First-principles data

Ag2AlGaTe4 (P21) by GGA-PBEsol => harmonic average of the effective mass of holes over crystal directions 0.622 m_0, E_mix (ref. AgGaTe2 and AgAlTe2, both P21/c) 1.236 meV atom⁻¹
NaBGeO4 (I-4) by LAK (remark: doubtful) => harmonic average of the effective mass of holes over crystal directions 2.592 m_0
CaScInO4 (Cmc21) by GGA-PBEsol => harmonic average of the effective mass of holes over crystal directions 4.083 m_0, E_mix (ref. CaSc2O4 and CaIn2O4, both Cmcm) 18.13 meV atom⁻¹
NiTaO4 (I41md) by GGA-PBEsol => harmonic average of the effective mass of holes over crystal directions 0.847 m_0, shear modulus (VRH average) 89.35 GPa, Young's modulus (Voigt–Reuss–Hill average) 233.9 GPa, C11 383.3 GPa, C12 34.50 GPa, C13 160.5 GPa